Simulation summary

According to rev-vdW-DF2//r2SCAN+rVV10, a full inhibitor layer of butanethiol (bound by BuSH → C4H9* + S* + ½ H2) on clean W(110) (in-plane cell area 1.48 nm², areal density of 2.7 molecules/nm²) (remark: r2SCAN+rVV10 missed its lab check on layers' densities and losses; the first product reacted further; this form may be reached only by further steps) has an average reaction energy per molecule of -4.00 eV and a ΔE_r of re-attaching the weakest-held molecule of -3.72 eV.